Formula, Space group, Functional, ρ [g/cm^3], Average nearest-neighbor distance [Å], Unit-cell parameter a [Å], b-axis lattice constant [Å], c [Å], β (conventional cell) [°]
monoclinic GaInAlBSb3As, "Pm, #6", r²SCAN, 5.290, 2.445, 5.969, 4.153, 8.391, 90.25